compound  space group  functional  result  lab value
PbSi₃C₃Sn  P3m1  PBEsol  ρ 5.867 g/cm³; mean nearest-neighbour (NN) spacing 2.032 Å; unit cell dimension a 3.209 Å; cell parameter along the c axis 14.16 Å; avg. NN distance at the Pb site (4 neighbors) 3.106 Å  -
KLaInTaO6  P4mm  PBEsol  ρ 6.959 g/cm³; mean nearest-neighbour (NN) spacing 2.142 Å; unit cell dimension a 4.021 Å; cell parameter along the c axis 8.410 Å; avg. NN distance at the In site (6 neighbors) 2.147 Å  -
delafossite CuInO₂  R-3m  PBEsol  ρ 6.445 g/cm³; mean nearest-neighbour (NN) spacing 1.911 Å; unit cell dimension a 3.297 Å; cell parameter along the c axis 17.27 Å; avg. NN distance at the Cu site (2 neighbors) 1.823 Å  a = 3.292, c = 17.388 Å (delafossite)
PbGeAs₂  R3m  PBE+D3(BJ)  ρ 5.945 g/cm³; mean nearest-neighbour (NN) spacing 2.528 Å; unit cell dimension a 3.978 Å; cell parameter along the c axis 26.27 Å; avg. NN distance at the Ge site (4 neighbors) 2.507 Å  -
antifluorite Mg₂Pb  -  PBEsol  ρ 5.359 g/cm³; mean nearest-neighbour (NN) spacing 2.953 Å; unit cell dimension a 6.819 Å; avg. NN distance at the Pb site (8 neighbors) 2.953 Å  density = 5.1 g/cm³ (antifluorite), a = 6.836 Å (300 K)
SnTe5  Cmcm  PBE+D3(BJ)  ρ 6.573 g/cm³; mean nearest-neighbour (NN) spacing 3.047 Å; unit cell dimension a 4.194 Å; b lattice parameter 15.08 Å; cell parameter along the c axis 12.09 Å; avg. NN distance at the Sn site (8 neighbors) 3.231 Å  -
calcium mercury lead selenide CaHgPbSe₃  P-6  PBE  ρ 5.171 g/cm³; mean nearest-neighbour (NN) spacing 2.893 Å; unit cell dimension a 7.494 Å; cell parameter along the c axis 4.521 Å; avg. NN distance at the Pb site (3 neighbors) 2.653 Å  -
indium gold oxide InAu₃O₂  R-3m  PBE  ρ 9.964 g/cm³; mean nearest-neighbour (NN) spacing 2.133 Å; unit cell dimension a 6.477 Å; cell parameter along the c axis 10.15 Å; avg. NN distance at the Au site (2 neighbors) 2.051 Å  -